Formula & Space group & System & Theory & off-center displacement of Ga [Å] \\
\hline
zinc-blende ZnSe & F-43m & Ga on Zn's site, charge +1 & DFT (r2SCAN) & 0.00 \\